First-principles data

1. Cu2CdGeSe3Te (Cm): BLYP (remark: doubtful: it includes the strain energy of another functional's geometry) formation energy from the elements -0.30 eV/atom
2. CaRuIrSi2 (#119): MACE-MPA-0 (machine-learned potential) formation energy from the elements -0.86 eV/atom
3. MgRh2PtB (#123): DFT (r2SCAN) formation energy from the elements -0.50 eV/atom
4. inverse Heusler Mn2RuSn (F-43m): hybrid DFT (HSE06) formation energy from the elements -0.16 eV/atom
5. Ti2CuAs4 (P-4m2): DFT (PBEsol) formation energy from the elements -0.51 eV/atom
6. Ti3VC2Sn2 (#156): r2SCAN+D3(BJ)+SOC formation energy from the elements -0.75 eV/atom
7. Na2AgBr3 (#71): DFT (PBEsol) formation energy from the elements -1.24 eV/atom
8. Mn3ReGa4Si4 (I4mm): DFT (r2SCAN) formation energy from the elements -0.17 eV/atom
9. Ta2VSi2 (#127): r2SCAN+SOC formation energy from the elements -0.59 eV/atom
10. Al4BAs3Sb2 (#160): hybrid DFT (HSE06) formation energy from the elements -0.16 eV/atom
11. Zr2MgIn (#65): hybrid DFT (HSE06) (remark: doubtful: it includes the strain energy of another functional's geometry) formation energy from the elements -0.19 eV/atom
12. Ni2GeSb (#187): BLYP formation energy from the elements -0.15 eV/atom
13. PtAg5 (#123): DFT (PBEsol) formation energy from the elements 0.01 eV/atom
14. YCr2GeSi (#107): rMS-RPBEl (remark: not the ground state; doubtful) formation energy from the elements -0.32 eV/atom
15. Mg3Ti2Ru (#123): TM formation energy from the elements -0.13 eV/atom
16. VPd (#123): hybrid DFT (HSE06) (remark: doubtful: it includes the strain energy of another functional's geometry) formation energy from the elements -0.23 eV/atom
17. AgBS2 (#15): vdW-DF3-opt1 formation energy from the elements -0.33 eV/atom
18. K2MoOBr5 (#107): DFT-LDA (remark: doubtful: it includes the strain energy of another functional's geometry) formation energy from the elements -1.75 eV/atom
19. TaNb2Au6Ga3 (#65): DFT-LDA (remark: doubtful: it includes the strain energy of another functional's geometry) formation energy from the elements -0.13 eV/atom
20. Mg2CdSn2Te5 (#160): DFT-LDA formation energy from the elements -0.37 eV/atom
21. TiVPd8 (#83): MS-PBEl (remark: doubtful: it includes the strain energy of another functional's geometry) formation energy from the elements -0.39 eV/atom
22. CaZnAgSi2 (I-4m2): DFT (r2SCAN) formation energy from the elements -0.34 eV/atom
23. Ca2MgIn3Zn4 (#21): DFT (r2SCAN) formation energy from the elements -0.32 eV/atom
24. BePbZnCdS4 (#82): DFT (PBEsol) formation energy from the elements -0.67 eV/atom